Simulation summary

Formula  Symmetry  Case  Theory  Remark  γ_surf [J m-2]
Li1 Mg1 Pt2 (111) surface  Fm-3m  -  r²SCAN  -  1.71
Ca1 Ge2 Rh3 (130) surface  Imma  -  r²SCAN  perhaps lowered by a distortion  1.59
As1 Bi1 O6 Zn1 (10-12) surface  P-31c  -  r²SCAN  -  0.60
Ca3 S3 Se2 Sn2 (001) surface  I4/mmm  -  r2SCAN+rVV10  -  0.44
inverse Heusler Fe2CoSi  F-43m  (331) surface  r²SCAN  -  2.46
N8 Na2 Ta5 (100) surface  P2/c  -  r²SCAN  -  0.93
Al2 Mn1 Ni1 O6 (01-12) surface  R3  -  r2SCAN+U  -  1.63
Ag3 Sc1 (100) surface  I4/mmm  -  r²SCAN  -  1.22
C2 W1 Zr1 (11-28) surface  P63/mmc  -  r²SCAN  -  2.81
Ni4Ta2O9  P-3c1  (10-10) surface  r²SCAN  -  1.20
Ge2 Ni1 O6 (101) surface  Pnma  non-spin-polarized  r²SCAN  -  1.42
ordered BeTe0.25Se0.75 (11-20) surface  P3m1  -  r2SCAN+rVV10  -  0.52
Cs1 Ir2 Sc3 Sn1 (001) surface  I4/mmm  -  r²SCAN  -  0.03
Ni3PtN  Pm-3m  (211) surface  r²SCAN  -  2.00
Be2B2PN5  C2  (12-3) surface  r²SCAN  may be polar  2.72
O12 Sr1 W6 (12-32) surface  R-3  -  r²SCAN  -  1.57